Simulation summary

We ran AM05 on the point defect Mo_Ga in SC16 gallium arsenide (1 out of 16) (remark: doubtful: the moment doesn't fit the electron count, so bands are partly filled on this k-mesh) and found that its net spin magnetic moment per cell is 1.116 Bohr magnetons and its maximum spin magnetic moment on a single atom is 0.987 Bohr magnetons.
When Cr₄AgZnTe₈ (F-43m) is calculated with PBEsol, the mean atomic volume is 25 A^3/atom.
We ran PET-OMat-S (machine-learned potential) on P substituting for Se (site 3 of 4) in a sheet of PtSSe (1 in 12) and found that its ΔE_sub is 0.7 eV.
We ran EAM (force field) on Fe₄Pt₅Ni (P4/mmm) and found that its VRH shear modulus G is 56.79 GPa, its Hill-averaged Young's modulus is 156.5 GPa, its elastic constant C11 is 315.5 GPa, its elastic constant C12 is 145.5 GPa, its elastic constant C13 is 194.5 GPa and its elastic constant C33 is 227.8 GPa.
When the point defect Mo_Zr (14-fold site) in Zr₄In₂N (I4₁/amd) (1 out of 16) is calculated with r2SCAN+SOC, the density of states within about 0.4 eV of the Fermi energy is 0.577 states/eV per atom.
We ran SCAN+rVV10 on the neutral point defect V_O (site 2 of 3) in tantalum pentoxide (Ta₂O₅) (Cmcm) (O-rich limit, 42-atom supercell) (remark: doubtful: it includes the strain energy of another functional's geometry) and found that its defect formation enthalpy ΔHf is 6.0 eV.
When the neutral point defect Pt_Te in PtSeTe (P2₁/m) (24-atom cell, chemical potentials of the pure elements) is calculated with PBEsol, the defect formation enthalpy ΔHf is 1.1 eV.
When CaMgCu₂P₂ (P-3m1) is calculated with r2SCAN, the mean atomic volume is 17 A^3/atom.
When the neutral point defect Au_Sn (next to 2 Sn) in Sr₃AuSn₃ (P-1) (28-atom cell, chemical potentials of the pure elements) is calculated with r2SCAN+D3(BJ)-ATM+SOC (remark: doubtful: it includes the strain energy of another functional's geometry), the defect formation enthalpy ΔHf is 0.5 eV.
We ran PBEsol on the (100) face of Cs₂CaCl₂I₂ (I4/mmm) (5.4 Å slab) and found that its computed band gap is 4.2 eV.
We ran HSE06 on LiAg₃ZrSe₄ (P-43m) and found that its mean atomic volume is 27 A^3/atom.
We ran r2SCAN+rVV10 on the (100) surface of CaTiN2 (Pmmn) (7.2 Å film) and found that its conduction band minimum below the vacuum level is 2.0 eV.